DFT results

Calculations on an In atom (bonded to 5 O; 3.77 Å from the defect) at interstitial H (charge +1; as a hydroxyl; nearest metals Zn at 2.4 Å, Zn at 2.4 Å, In at 2.5 Å, In at 2.6 Å and In at 2.7 Å) in amorphous In-Ga-Zn-O (In:Ga:Zn = 2:1:3) with DFT-r2SCAN (remark: not checked against measurements; a learned potential made the glass; without the cell's charged background, about 0.2 eV higher per unit of positive charge; with the core hole its sign may differ) yield an initial-state In 1s binding energy relative to the average for indium in the defect-free film of 0.01 eV and an initial-state In 1s core-level binding energy shift relative to the same atom in the defect-free structure of 0.11 eV.